Simulation summary

Formula & Space group & Case & Functional & Remark & Result \\
\hline
Co7GeSi & P3m1 & - & PBEsol & - & DOS within ~0.2 eV of E$_{F}$ 1.213 states/eV per atom; spin polarization near the Fermi level -61.55 %; maximum local spin moment 1.568 μB \\
CoCuGeSi & Pmc2$_{1}$ & [010] axis strained uniaxially by +1.2% & PBEsol & - & DOS within ~0.2 eV of E$_{F}$ 0.330 states/eV per atom; E$_{strained}$ − E$_{unstrained}$ 0.697 meV atom⁻¹; uniaxial stress σ (positive in tension) 1.611 GPa \\
Si$_{2}$GeSn & P3m1 & - & r2SCAN & - & DOS within ~0.2 eV of E$_{F}$ 0.053 states/eV per atom \\
TaVCo$_{6}$ & P$\bar{6}$m2 & - & LDA & - & DOS within ~0.2 eV of E$_{F}$ 0.950 states/eV per atom \\
Zr$_{4}$MoN$_{5}$ & R$\bar{3}$m & - & PBEsol & doubtful & DOS within ~0.2 eV of E$_{F}$ 0.457 states/eV per atom \\
rock-salt TiN & Fm$\bar{3}$m & - & revPBE & - & DOS within ~0.2 eV of E$_{F}$ 0.424 states/eV per atom; avg. Fermi velocity v$_{F}$ 7.031 10⁵ m/s \\
IrPdGe2 & Pmc21 & - & r2SCAN & - & DOS within ~0.2 eV of E$_{F}$ 0.168 states/eV per atom \\
antiferrodistortive EuTiO$_{3}$ & - & (001)-plane biaxial strain: -1.2% & LDA & doubtful & DOS within ~0.2 eV of E$_{F}$ 0.742 states/eV per atom; spin polarization near the Fermi level 70.96 % \\